First-principles data

DFT-r2SCAN predicts that MgRuAs [P4/nmm] has an average DOS within approximately ±0.4 eV of the Fermi level of 0.455 states/eV per atom.

DFT-PBEsol gives Er substituting for Ti in geikielite (MgTiO3) [R-3] (1 in 8) a net magnetic moment of the simulation cell (spin only) of 4 Bohr magnetons and a largest on-site spin moment of 3.103 Bohr magnetons.

DFT-PBEsol gives the (100) surface plane of MnNi2Zn [I4/mmm] (t_film = 5.6 Å) an average DOS within approximately ±0.2 eV of the Fermi level of 0.603 states/eV per atom, a near-EF spin polarization of -18.45 % and a largest on-site spin moment of 3.819 Bohr magnetons.

DFT-r2SCAN predicts that NaBi2 [Fd-3m] has a cell parameter a of 9.376 Å.

DFT-HSE06 predicts that Mo7Ni [Im-3m] has an average DOS within approximately ±0.4 eV of the Fermi level of 0.560 states/eV per atom.

DFT-r2SCAN predicts that ordered Cs0.5Rb1.5PdH4 [P-4] has a GH of 5.96 GPa, a Hill Young's modulus EH of 15.65 GPa, an enthalpy of mixing ΔH_mix from the P42/mnm end members Cs2PdH4 and Rb2PdH4 of 3.088 meV/atom, a ν (Hill average) of 0.313, a longitudinal sound velocity vl (polycrystalline) of 2.574 km/s and an isotropic aggregate VS of 1.343 km/s.

DFT-PBEsol predicts that the (010) surface plane of ordered Mg0.5Zn1.5Rh [P21/m] (t_film = 4.0 Å) has a surface energy per unit area of 1.47 J/m^2.

DFT-r2SCAN predicts that a neutral Sc vacancy (14-fold site) in Sc4ZrO [P-1] (36-atom cell) has an average displacement of first-nearest-neighbor atoms away from the defect site of 0.154 Å and a largest atomic shift in the host crystal of 0.164 Å.

r2SCAN+rVV10 gives Ir5Co7 [Pmm2] an average DOS within approximately ±0.4 eV of the Fermi level of 0.883 states/eV per atom, a near-EF spin polarization of -35.53 % and a largest on-site spin moment of 2.067 Bohr magnetons.

DFT-r2SCAN gives a substitutional As impurity at the Se site (As_Se) (site 3 of 3) in ordered GeS0.5Se1.5 [Cm] (with 16.7% arsenic) a net magnetic moment of the simulation cell (spin only) of 1 Bohr magnetons and a largest on-site spin moment of 0.392 Bohr magnetons.

DFT-PBEsol predicts that the (001) surface plane of V4Rh4Co [I4/mmm] (t_film = 5.5 Å) has a magnetic moment of 0.21 μB per atom.

DFT-r2SCAN gives SrCaMoAgO6 [Cm] an E_f of -2.26 eV/atom.